DFT results

[DFT-r2SCAN] amorphous InGaZnO₄ quenched at 270 K/ps, O atom (bonded to 1 In and 2 Ga; to 2 In and 2 Ga without the defect; 3.10 Å from the defect) at an O vacancy (charge 0; the missing O was bonded to 2 In and 1 Ga; nearest metals In at 1.7 Å, In at 1.8 Å, Ga at 2.4 Å, Ga at 3.5 Å and In at 3.7 Å) (remark: not checked against measurements; a learned potential made the glass; includes a lasting rearrangement of the glass; with the core hole its sign may differ): initial-state chemical shift of the O 1s binding energy from its mean in the defect-free film = 0.61 eV, ΔE_B(O 1s, initial state) with respect to the same site in the defect-free cell = 0.38 eV